Task: estimate the DFT (PBEsol) result for MoTi3N2 in Imm2.
Answer: electron-phonon resistivity at 300 K 63.7 micro-ohm cm

Task: estimate the r2SCAN meta-GGA result for GaAlInSc2N5 in Cm.
Answer: mh* (harmonic average over directions) 0.658 mₑ, highest Γ-point phonon frequency of the simulation cell 702.9 cm⁻¹ and alloy formation enthalpy from the C2/m parent compounds Sc2InAl2N5 and Sc2InGa2N5 1.881 meV atom⁻¹

Task: estimate the PET-OMAD-S (machine-learned potential) result for HgMgTe2 in P-4m2.
Answer: cell volume per atom 33.9 Å³ per atom

Q: What does DFT (PBEsol) give for AuRhO2 in P63/mmc?
A: The mh* (harmonic average over directions) is 3.635 mₑ, the arithmetic mean of the Voigt and Reuss shear moduli is 49.87 GPa, the Hill Young's modulus EH is 137.8 GPa, the elastic tensor component C11 is 251.3 GPa and the elastic tensor component C12 is 127.8 GPa.

Q: What does r²SCAN+SOC give for Cu4TaMg in F-43m?
A: The cell volume per atom is 13.5 Å³ per atom.

Q: What does PET-OMat-S (machine-learned potential) give for PdZrP in P-62m (remark: without LO-TO splitting)?
A: The highest Γ-point phonon frequency is 321 cm⁻¹.

Q: What does r²SCAN+SOC give for InAu5 in P-6m2?
A: The cell volume per atom is 18.2 Å³ per atom.

Task: estimate the DFT (PBEsol) result for Zn2SrF6 in P-31m (-1% uniaxial deformation along [1-100]).
Answer: ε(0) 7.9